gaseous BCl2(dmp), name: dichloro(3-dimethylaminopropyl)borane; binary-encounter-Bethe (BEB) theory on Hartree-Fock orbitals with an ωB97M-V threshold (remark: this method missed its lab check); peak total electron-impact ionization cross section: 22.7 Å²
O vacancy near the SiO<sub>2</sub>/Si<sub>0.75</sub>Ge<sub>0.25</sub>(001) interface, with Si<sub>0.75</sub>Ge<sub>0.25</sub> strained to Si, 0.9 Å into the Si0.75Ge0.25 from interface 1, total charge 0, reaction: Si-Si + HCl → Si-Cl + H-Si; HSE06 hybrid DFT (remark: one path at one site in one model; more than one step, with one saddle converged; not checked against measurements); forward barrier: 0.66 eV; reverse barrier: 1.79 eV
A-type lanthanum oxide, substitutional Zn impurity at the La site, charge -2, spin 1/2, about Cs symmetry, nucleus: La with 7 O at 2.38 to 2.82 Å, 3.73 Å from the atom with the most spin, mean of 3 alike; PBEsol on HSE06 geometries (remark: this charge is never the stable one); net spin on the atom (in its Voronoi cell): 0.038 electrons
Ge(110), with one H on each top Ge atom, etch step (*Ge)(*GeH)2Ge(OH) + H2O(g) + H2O(g) → (*Ge)(*GeH)Ge(OH)2 + *GeH2 + H2O(g) (H2O breaking the Ge-Ge chain bond, with a second H2O as the proton's relay), 1.36 nm² cell; r2SCAN+rVV10; zero-point correction to the activation barrier (from the adsorbed state): -0.16 eV; zero-point correction to the transition-state energy (relative to the separated reactants): 0.04 eV; zero-point correction to the co-adsorption energy of both molecules before reaction: 0.20 eV; zero-point correction to the reaction energy (from the separated reactants to the separated products): 0.01 eV
Ag atom occupying an Ta site in amorphous Ta<sub>50</sub>N<sub>32</sub>O<sub>18</sub>, mean over sites; RPBE on r2SCAN geometries (remark: not checked against measurements; a learned potential made the glass; some hops differ from the host atom's; only 2 sites gave a value; sites were chosen for an easy hop of the host's atom); binding energy to a neighbouring Ta vacancy (positive if they attract): -0.06 eV
Ta2N (space group P-3m1), free-standing 0.71 nm thick (10-10) film, 8 atomic layers, both faces Ta-terminated and cut 0.89 Å above the next Ta layer; r2SCAN meta-GGA (remark: magnetic here, unlike the bulk, perhaps spuriously; functionals differ widely on its moments); density of states at the Fermi level: 0.597 states/(eV atom)
wurtzite beryllium oxide (space group P6<sub>3</sub>mc), substitutional Au impurity at the Be site; HSE06 hybrid DFT (remark: a further charge may be stable); highest stable charge: 2 e; lowest stable charge: -3 e
amorphous Ga-Zn oxide (Ga:Zn = 2:1), O atom (bonded to 2 Ga and 1 Zn; 3.08 Å from the defect) at interstitial H (charge -1; as H on metal; nearest metals Ga at 1.6 Å, Ga at 2.7 Å, Zn at 2.8 Å, Zn at 3.0 Å and Ga at 3.0 Å); r2SCAN meta-GGA (remark: such values missed their lab check; a learned potential made the glass; usually not the lowest form at this charge; includes a lasting rearrangement of the glass); quadrupole coupling C_Q of ¹⁷O: 5.29 MHz; field-gradient asymmetry η: 0.70
gas-phase protolysis Cu(P(CH3)3)(acac) + HCl → Cu(P(CH3)3)Cl + Hacac, Hacac: acetylacetone (enol), acac: acetylacetonate; ωB97X-D3(BJ); Cu-Cl distance (new bond in the first product): 2.11 Å; Cu-Cl Mayer bond order (new bond in the first product): 0.97; Hirshfeld charge on the Cu in the first product: 0.21 e; H-O distance (new bond in the second product): 1.01 Å; H-O Mayer bond order (new bond in the second product): 0.86
amorphous ZrO<sub>2</sub> on an amorphous Al<sub>2</sub>O<sub>3</sub> substrate, Zr atom (bonded to 1 H at 1.97 Å and 6 O at 2.04 to 2.25 Å; bonded to the added H; 2.9 Å into the amorphous ZrO2 from the interface) at interstitial H (charge -1; 2.0 Å into the amorphous ZrO2 from the interface) in a stack; HSE06 hybrid DFT (remark: one small model of the interface); intrinsic-atomic-orbital (IAO) charge of Zr (ground state): 1.52 e
cubic Y2O3 (space group Ia-3), Ca on Y's site next to Hf on Y's site, charge -1, spin 1/2, on the Y site with 6 O at a mean 2.28 Å and the Y site with 6 O at a mean 2.28 Å, about C1 symmetry, nucleus: Y with 6 O at 2.24 to 2.38 Å, 3.8 Å from the atom with the most spin; HSE06 hybrid DFT (remark: hardly checked against measurements for such a metal; the orbital term is left out, and may be large; the isotropic part lacks core polarization); isotropic ⁸⁹Y hyperfine coupling a: -29.0 MHz; axial ⁸⁹Y hyperfine coupling b (A∥ = a + 2b): -3.11 MHz
WO3 (space group P21/c), Mn on W's site; DD-RSH-CAM (remark: less sure for a partly filled d or f shell; a less sure level; this method missed its lab check); transition level above valence band (+1/-4): 2.26 eV; transition level below conduction band (+1/-4): 1.60 eV
nickel monosilicide (NiSi) (space group Pnma), P diffusing interstitially, at rest P takes a site of Si and pushes that atom out, at the highest saddle for diffusion in three dimensions, P next to 4 Si and 5 Ni, host Si displaced off the lattice sites; r2SCAN meta-GGA (remark: rough, from a coarse k-mesh); relaxation volume: 19.3 Å³
4H-SiC (space group P63mc), Na on C's site, 4H polytype, hexagonal (h) C site, charge +2, 1 unpaired electron, Na relaxed off the site, like an interstitial beside a vacancy, no free-carrier scattering, 1e20 defects/cm³, averaged over directions; r2SCAN + T-matrix and Boltzmann transport (remark: this method missed its lab check on dopants that give free carriers; the defect's scattering is probably a little low; leaves out scattering by the defect's spin or reorientation; may not be converged in the phonon mesh); lattice thermal conductivity at 300 K (free paths limited by boundaries to 20 nm): 22.8 W/(m K); lattice thermal conductivity at 300 K (free paths limited by boundaries to 100 nm): 44.5 W/(m K); lattice thermal conductivity at 300 K (free paths limited by boundaries to 1000 nm): 71.6 W/(m K)
bare α-Al2O3(1-102), ordered monolayer of the carboxylic acid C19H38O2 (R-COOH → RCOO* + H*, R = octadecyl, H* on a surface anion); optB88-vdW on rev-vdW-DF2 geometries (remark: not checked against measurements; a small difference, which magnifies errors); reaction energy per added molecule (on going from 2.74 to 4.11 per nm², negative if favourable): -5.8 eV
gaseous SiCl2BrI, name: bromodichloroiodosilane; G0W0@ωB97X-D3(BJ)//ωB97X-D3(BJ); binding energy of occupied level 1 (counted from the highest, with levels of like energy grouped): 10.4 eV; binding energy of occupied level 2 (counted from the highest, with levels of like energy grouped): 11.4 eV; binding energy of occupied level 3 (counted from the highest, with levels of like energy grouped): 11.5 eV; binding energy of occupied level 4 (counted from the highest, with levels of like energy grouped): 11.9 eV; binding energy of occupied level 5 (counted from the highest, with levels of like energy grouped): 12.4 eV; binding energy of occupied level 6 (counted from the highest, with levels of like energy grouped): 12.9 eV